When a (11-20)-oriented rhombohedral ordered Hg0.5Zn0.5Se surface in R3m, no. 160 (film thickness 8.5 Å) is calculated with PBE+D3(BJ), the calculated smallest direct gap is 1.030 eV. We ran LDA (VWN) on hexagonal Y2O3 in P-3m1, no. 164 and found that its calculated smallest direct gap is 4.389 eV. In experiments on Y2O3 (cubic, Ia-3), the band gap is 5.6 eV. We ran r2SCAN+D3(BJ) on a sheet of Bi2SeTe2 in R3m (2 layers) and found that its calculated smallest direct gap is 0.779 eV. Measurements on bulk Bi2SeTe2 (R-3m) find a band gap of 0.3 eV. When the (111) surface of cubic SrF2 in Fm-3m (9.9 Å film) is calculated with DFT (r2SCAN), the calculated smallest direct gap is 7.279 eV.